The recoil ejection of Cu from the surface of initially bare Cu(111), then modified (added H: 9.1 per nm²) (kick along the outward normal to the Cu atom, which has 9 Cu-Cu and 2 Cu-H bonds to the surface and lies 0.93 Å below the highest atom, 0.66 nm² cell at 0 K, one trajectory after a recoil of 5.27 eV) was studied in r2SCAN molecular dynamics, where its force pulling the Cu atom back toward the surface at 132.79 fs equals 0.61 eV/Å and its force pulling the Cu atom back toward the surface at 178.99 fs equals 0.26 eV/Å.